DFT results

## Al2O3 on the As-terminated In0.5Ga0.5As(001) surface, As atom (bonded to 1 Ga at 2.45 Å, 1 Al at 2.66 Å and 1 In at 2.67 Å; 1.6 Å from the defect's centre; 0.7 Å into the In0.5Ga0.5As from the interface) at an As dangling bond (backed by one Al, one Ga and one In) with added F (charge -1; spin moment 1 μB; 0.3 Å into the In0.5Ga0.5As from the interface) in a stack
PBEsol ΔSCF on HSE06 geometries results
remark: atoms' shifts narrowly missed their lab check; one small model of the interface; the alloy is an ordered stand-in; the passivant doesn't stay bonded at the defect; the defect has rebonded away from its first site
initial-state contribution to the As 3d core-level shift relative to the mean line position inside defect-free In0.5Ga0.5As: -0.67 eV
core-hole relaxation part of the As 3d chemical shift with respect to the mean line inside the defect-free In0.5Ga0.5As: -0.01 eV